DD-RSH-CAM predicts that an As substitutional on O in orthorhombic HfO2 (No. 29) (Wyckoff 4a site, coordinated by 3 Hf and 1 O, mean neighbour distance 2.21 Å) has an As–O nearest-neighbour bond length for charge +7 of 1.79 Å and a distance of the As atom from the lattice site, charge +7 of 1.77 Å.